Calculated properties

Calculations on WMo$_7$ (space group R$\bar{3}$m, rhombohedral) with r2SCAN yield an average DOS within approximately ±0.4 eV of the Fermi level of 0.606 states/eV per atom. Calculations on MoN (molybdenum mononitride) (space group P6$_3$/mmc, hexagonal) with HSE06 yield an average DOS within approximately ±0.4 eV of the Fermi level of 0.295 states/eV per atom. With r2SCAN+SOC, we obtain for a Ga substitutional on Al (site 1 of 5) in MgLa$_2$Al$_7$ (space group P$\bar{4}$m2, tetragonal) (1-in-28 replacement) an average DOS within approximately ±0.4 eV of the Fermi level of 0.439 states/eV per atom. With r2SCAN, we obtain for a Ta substitutional on Hf in HfNbZn$_2$ (space group P4/mmm, tetragonal) (1-in-8 replacement) an average DOS within approximately ±0.4 eV of the Fermi level of 0.545 states/eV per atom.